Co<sub>5</sub>Pd (space group P-3m1, trigonal), at 5 GPa / PBEsol+SOC / net magnetization: 1.44 Bohr magnetons per atom